First-principles data

Calculations on a free-standing (110) film of 6 cation layers cut from rutile (P42/mnm) TiO2 (2×1 cell, bare, doped with 1 Zn for Ti and 1 O vacancy per 38 Å² cell, dopants in the second cation layer) with r2SCAN+rVV10 (remark: not checked against measurements) yield a solution energy (taking up wurtzite ZnO and giving off rutile TiO2) of 1.949 eV per Zn and a change on doping in the vacuum-level step (face near the dopants minus far face) of 0.48 eV.